{"compound": "beta-nickel monoaluminide", "system": "substitutional silicon impurity at the nickel site (SiNi)", "method": "PBEsol", "remark": "not checked against measurements", "isotropic principal value of the elastic dipole (positive if it expands the crystal) [eV]": 5.4}
{"compound": "B2 RuAl", "space_group": "Pm-3m", "system": "Sc on Al's site", "method": "r2SCAN", "remark": "not checked against measurements", "isotropic principal value of the elastic dipole (positive if it expands the crystal) [eV]": 8.5}